Simulation summary

crystal, case, functional, remark, quadrupole coupling C_Q of ¹⁷O [MHz], field-gradient asymmetry η
amorphous InGaZnO_x (In/Ga/Zn molar ratio 1/2/1), "O atom (bonded to 3 Ga; 3.72 Å from the defect) at interstitial H (charge -1; as a hydroxyl; nearest metals Zn at 2.4 Å, Ga at 2.5 Å, Zn at 2.6 Å, Ga at 2.7 Å and Zn at 2.7 Å)", r2SCAN meta-GGA, "such values missed their lab check; a learned potential made the glass; it may ionize in a larger cell; metals trap two of the electrons, and in HSE06 such forms are almost never as stable as charge +1", 5.73, 0.24